compound & space group & system & functional & remark & result & measured \\
\hline
GdNi2Ge2(116) & I4/mmm, #139 & - & DFT (r2SCAN) & - & surface energy 1.37 J/m² & - \\
LiPdCu(110) & P4mm, #99 & - & DFT (r2SCAN) & - & surface energy 1.19 J/m² & - \\
PrRh2Si2 & I4/mmm, #139 & - & DFT (r2SCAN) & - & calculated density 7.79 g/cm^3; energy relative to competing phases -85 meV atom⁻¹; total DOS at the Fermi energy 0.51 per eV per atom & - \\
ThRh2In & P6_3/mmc, #194 & - & DFT (r2SCAN) & - & elongation of the Wulff shape 1; flatness of the Wulff construction 1.16; Wulff area fraction of the main facet family 31 %; Wulff-averaged surface energy 1.27 J/m²; formation energy of a 5 nm nanoparticle -0.602 eV/atom; equilibrium crystal shape (ECS) sphericity Ψ 0.97 & - \\
SnO & Cmce & - & hybrid DFT (HSE06) & - & computed lowest direct bandgap 2.40 eV & SnO (P4/nmm): smallest direct gap 2.5 eV \\
CsNbN2(111) & Fd-3m, #227 & - & DFT (r2SCAN) & - & IP 2.66 eV & - \\
Ca2Zr3O8 & C2/m & (100) surface & the study of adsorption in HSE06 (starting from r2SCAN's structures) & - & HSE06 ΔE_ads(F) 1.95 eV & - \\
Sr16Mn7SnMo8O48 & P-1 & - & r2SCAN+U & the magnetic order is undecided & largest site-resolved magnetic moment 4.17 Bohr magnetons; magnetisation μ0M 0.03 T; energy change from FM to the most stable non-FM ordering -16 meV per magnetic atom & - \\
cubic distrontium silicide & Fm-3m, #225 & - & hybrid DFT (HSE06) & - & computed lowest direct bandgap 0.77 eV; computed Eg^SOC 0.74 eV & - \\
Al2BiP & I-42d, #122 & - & hybrid DFT (HSE06) & - & volume per atom 25.4 Å³/atom & - \\
In2GeS & I-42d & (110) surface & DFT (r2SCAN) & - & surface energy 0.50 J/m² & - \\
CuZnGaS3 & I-42d, #122 & - & hybrid DFT (HSE06) & - & net magnetic moment μ 0.00 Bohr magnetons per atom & - \\
YFe2B6 & Immm, #71 & nonmagnetic calculation & DFT (r2SCAN) & - & calculated density 5.61 g/cm^3; E_coh 6.06 eV/atom; total DOS at the Fermi energy 0.328 per eV per atom & - \\
Ta11V4 & P4_2/mnm, #136 & - & DFT (r2SCAN) & - & bulk modulus 204 GPa & - \\
pyrite-type rhodium ditelluride & - & - & r2SCAN+rVV10 & - & G 58 GPa; Young's modulus E 147 GPa & - \\
Sr3Ni4As4 & Immm, #71 & - & DFT (r2SCAN) & - & G 41 GPa; Young's modulus E 106 GPa & - \\